Formula	Space group	Method	Remark	ω_max(Γ) [cm^-1]
ScHfS	P4/nmm	DFT-PBEsol	without LO-TO splitting	388